Formula	Symmetry	System	Method	ħω_p (Drude) [eV]
tetragonal Sc1 Tb1 Te1	P4/nmm	wavelength: 633, thickness: 10	PBEsol, from the optical spectrum	2.94
tetragonal Cu2 In1 Y2	P4/mbm	-	r²SCAN, from the optical spectrum	4.01
hexagonal Cu1 In1 Y1	P-62m	-	r²SCAN+rVV10, from the optical spectrum	3.74
monoclinic Bi1 Fe1 O1	P2/c	-	r²SCAN+rVV10, from the optical spectrum	3.57
rhombohedral Co8 Mn1 Y3	R-3m	-	r²SCAN, from the optical spectrum	2.73
tetragonal Ge1 Zr3	P42/n	-	r²SCAN, from the optical spectrum	1.53
cubic Hf1 Ni5	F-43m	-	r²SCAN, from the optical spectrum	2.86
orthorhombic Ge2 Y1	Cmmm	wavelength: 633, thickness: 10	PBEsol, from the optical spectrum	3.60
hexagonal Ga3 Pu2 Zn1	P63/mmc	-	r²SCAN, from the optical spectrum	3.70
RhCuGa2	Fm-3m	-	r²SCAN, from the optical spectrum	7.63
Tm2Ta2C3	C2/m	-	r²SCAN, from the optical spectrum	3.41
Ag2AuIn	I4/mmm	-	r²SCAN, from the optical spectrum	8.30
Ti5CN4	R-3m	-	r²SCAN+rVV10, from the optical spectrum	6.53
monoclinic Ni3 Si2 Y1	C2/m	-	r²SCAN, from the optical spectrum	2.87
orthorhombic Hg1 Nd4 Te3	Cmmm	-	r²SCAN, from the optical spectrum	2.38
orthorhombic Ca1 In2 Ni1	Cmcm	-	r²SCAN+rVV10, from the optical spectrum	4.68
tetragonal Ba5 Bi5 In4	P4nc	-	r²SCAN+rVV10, from the optical spectrum	1.10
Sc4Ga2O	I4/mmm	-	r²SCAN, from the optical spectrum	1.56
tetragonal Sc4 Zn1	I4/mmm	wavelength: 633, thickness: 10	PBEsol, from the optical spectrum	2.77
SrZn2Sn2	P21/m	-	r²SCAN, from the optical spectrum	4.46
orthorhombic Al1 B1 Ta1	Cmcm	-	r²SCAN, from the optical spectrum	5.13
hexagonal Mn1 Sn4 Ti1	P6222	-	r²SCAN, from the optical spectrum	3.20
Sr3Sn5O12	Ia-3d	-	r²SCAN, from the optical spectrum	1.31
trigonal Fe4 Ga1 Mn1	P-3m1	-	r²SCAN, from the optical spectrum	4.94